Simulation summary

formula; space group; case; functional; remark; formation energy [eV/atom]; experimental value
BiSbSe3; R3m; -; r2SCAN; doubtful: it includes the strain energy of another functional's geometry; -0.33; -
Al6As2PSb3; P31m, trigonal; -; PET-MAD-S 1.6 (machine-learned potential); -; -0.39; -
Ag3Ca3SbP2; P-62m, hexagonal; -; PBEsol; -; -0.76; -
Hg3MgO4; P3m1, trigonal; -; MACE-MPA-0 (machine-learned potential); -; -0.89; -
Sn2SSe3; Pm, monoclinic; -; rev-vdW-DF2; -; -0.32; -
MgCdTe2; I-42d, tetragonal; -; PET-MAD-S 1.6+D3(BJ) (machine-learned potential); -; -0.81; -
Fe2CaPAs; I4mm, tetragonal; -; LDA; doubtful: it includes the strain energy of another functional's geometry; -0.84; -
Nb3S3TeSe2; -; 2D sheet; PBEsol; -; -0.91; -
BiSb3Se2Te4; R3m, rhombohedral; -; revTPSS; doubtful: it includes the strain energy of another functional's geometry; -0.19; -
WMoSe3Te; C2/m; sheet, 1 layer; vdW-DF2; doubtful: it includes the strain energy of another functional's geometry; -0.16; -
Sc9B3InSn2; P-3m1, trigonal; -; r2SCAN; -; -0.64; -
wurtzite AlN; P63mc; -; vdW-DF-C09; -; -1.72; formation enthalpy -318 kJ/mol (hexagonal, 298 K)
InS; I4/mcm, tetragonal; -; PBEsol; -; -0.45; InS (Pnnm): formation enthalpy -138.1 kJ/mol (298.15 K)
Ni4Hf4Si3Ge; P-43m, cubic; -; r2SCAN; doubtful: it includes the strain energy of another functional's geometry; -0.84; -
CoFe2; Fmmm, orthorhombic; -; PBEsol; -; 0.01; -
Zr2HfS6; C2/m, monoclinic; -; LDA; doubtful: it includes the strain energy of another functional's geometry; -1.68; -